Calculated properties

## NbRu4Ta3 [Imm2]
r2SCAN results
average nearest-neighbor distance around Nb (CN = 14): 2.926 angstrom